First-principles data

Sc2Nb2AlGa3Sb4 (Cm) / MACE-MPA-0 (machine-learned potential) / volume: 20 Å³ per atom